DFT results

| Formula | Space group | Functional | Result | lab value |
|---|---|---|---|---|
| HgTe (mercury(II) telluride) | F-43m, #216 | r²SCAN | bulk modulus 40 GPa | bulk modulus 43 GPa (zincblende) |
| In2AsBr | P-6m2, #187 | rev-vdW-DF2 | lattice constant a 4.315 Å; lattice constant c 18.51 Å; density 4.278 g/cm³; mean distance to the nearest neighbour 2.794 Å | - |